First-principles data

Hf7NbIn4 (Cm); HSEsol (remark: doubtful: the cell and its end members may not have kept one structure); energy of mixing from Nb2In and Hf2In in the Cmcm structure 0.973 meV/atom
Hf5Nb3In4 (Cm); r2SCAN (remark: doubtful: the cell and its end members may not have kept one structure); energy of mixing from Nb2In and Hf2In in the Cmcm structure 11.79 meV/atom